At the r2SCAN+rVV10//rev-vdW-DF2 level, the reaction Ti(N(CH3)2)2* → Ti(N(CH3)2)* + N(CH3)2* on Si-terminated C54-TiSi2(111) (remark: this method puts whole depositions too far uphill) shows an energy change of the surface reaction, each species adsorbed on its own of -0.11 eV. At the HSE06 on r2SCAN+rVV10 geometries level, a free-standing slab model of the anatase (I41/amd) TiO2 (001) surface containing 3 cation layers (clean surface) (remark: not checked against measurements; these methods wrongly put other TiO2 phases below rutile) shows an E − E_bulk(rutile, P42/mnm) of 557.4 meV per cation and a bulk transformation energy from rutile (P42/mnm) to the polymorph from which the slab was cut of -91.7 meV per cation. According to r2SCAN+rVV10, the reaction phenol → OPh* + H* (by O-H scission, opening one of the surface's Si-O bonds) on non-crystalline SiO2 with 4.1 surface OH groups per square nanometer (lateral cell area: 1.45 nm²) (remark: one patch of a glass that a learned potential made; the slab has a lower form) has a H–O separation at the saddle point for the bond that forms of 1.19 Å, an O–Si separation at the saddle point for the bond that forms of 1.83 Å, an O–H separation at the saddle point for the bond that breaks of 1.20 Å, an O–Si separation at the saddle point for the bond that breaks of 1.87 Å and a TS imaginary frequency (lower bound) of 934 cm-1. At the r2SCAN on HSE06 geometries level, Cd on Si's site in diamond cubic Si in Fd-3m (charge +1, spin 3/2, about Td symmetry, nucleus: Si with 3 Si at 2.33 Å and 1 Cd at 2.58 Å, 2.58 Å from the atom with the most spin, mean of 4 alike) shows a net unpaired spin inside the atomic Voronoi polyhedron of 0.266 electrons. At the RPBE//r2SCAN+rVV10 level, the reaction HfCpCl3 → C5H4Cl3Hf* + H* (by C-H scission; HfCpCl3 = trichloro(cyclopentadienyl)hafnium) on clean ruthenium (0001) surface (lateral cell area: 1.01 nm²) (remark: not checked against measurements) shows a reaction energy to the adsorbed products relative to the separated reactants (annealed surface) of 0.05 eV. According to DD-PBE0, low-density amorphous InGaZnO4 (5.24 g/cm³) containing one interstitial O2 molecule (average over void-adjacent sites, EF = EC, referenced to gas-phase O2) (remark: a learned potential made the glass; not checked against measurements, and a related check on crystals missed; without dispersion) has an E_f (q = 0) of 0.11 eV, an E_f (q = -1) of -0.70 eV and an E_f (q = -2) of -1.56 eV. At the transition-state theory on r2SCAN+rVV10 level, the reaction Ru(C6H6)(chd) → C12H13Ru* + H* (by C-H scission; Ru(C6H6)(chd) = (benzene)(1,3-cyclohexadiene)ruthenium) on clean molybdenum (110) surface (1.12 nm² supercell, gas pressure 10 Pa) (remark: this method missed its lab check on sticking probabilities; crowded by its periodic images; the adsorbed molecule has a nearly broken bond) shows an Arrhenius Ea of the reaction from the adsorbed state at 250 °C of 1.27 eV, a log10(A / s⁻¹) for the reaction from the adsorbed state at 250 °C of 13.0 and a log10 of the first-order rate constant for reaction of the adsorbed species, in s⁻¹, at 250 °C of 0.7. At the ωB97M-V//ωB97X-D3(BJ) level, the gas-phase unimolecular decomposition of the NiO(OH) cation to the NiO cation and neutral OH (remark: not checked against measurements; a ground state's spin is unsure) shows a ΔE of dissociation at 0 K of 1.91 eV. According to r2SCAN-D4/SMD//B3LYP-D4, Si-Cl bond cleavage in SiH(SiH3)2-Cl (cluster model of halogen-etched Si) by aqueous HF2⁻ (3 additional explicit H₂O, etchant at 1 mol L⁻¹, associative reaction path) (remark: this method missed its lab check; no saddle was found, so a constrained structure stands in for it) has a ΔG‡(TS1) vs. separated reactants (Si–F formation + H transfer, 25 °C) of 26.9 kJ/mol and a Gibbs energy of the Si–Cl cleavage transition state (TS2) at 25 °C measured from the reactants at infinite separation of 32.1 kJ/mol. At the HSE06 on r2SCAN geometries level, an O atom (bonded to 1 Ga and 3 Zn; 2.80 Å from the defect) at interstitial H (charge -1; as a hydroxyl; nearest metals Zn at 2.3 Å, Zn at 2.4 Å, Ga at 2.5 Å, Zn at 2.5 Å and Zn at 2.6 Å) in a-Ga-Zn-O (cation ratio Ga:Zn = 1:5) (remark: such values missed their lab check; a learned potential made the glass; it may ionize in a larger cell; metals trap two of the electrons, and in HSE06 such forms are almost never as stable as charge +1; includes a lasting rearrangement of the glass) shows a ¹⁷O quadrupole coupling constant (C_Q) of -1.92 MHz. According to RPBE//r2SCAN+rVV10, the reaction SiH3Cl(g) → SiH2Cl* + H* (dissociative adsorption) at the two atoms of one dimer (bare Ge and bare Ge) on bare Si(001)-2×1 surface (2.36 nm² slab cell) (remark: r2SCAN+rVV10 missed its lab check on barriers) has a barrier height referenced to the adsorbed state of 0.57 eV, a ΔETS with reactants at infinite separation as reference of 0.63 eV, an activation energy for the back reaction of 1.52 eV and an overall reaction barrier, maximum energy rise from any state to a subsequent state of 0.63 eV. At the binary-encounter-Bethe (BEB) theory on Hartree-Fock orbitals with an ωB97M-V threshold level, gaseous nOctSH (name: 1-octanethiol) (remark: not checked against measurements) shows an electron-impact total ionization cross section (TICS) at 70 eV of 24.7 Å², an electron-impact total ionization cross section (TICS) at 100 eV of 23.9 Å², an electron-impact total ionization cross section (TICS) at 200 eV of 18.8 Å², an electron-impact total ionization cross section (TICS) at 500 eV of 10.9 Å² and an electron-impact total ionization cross section (TICS) at 1000 eV of 6.58 Å².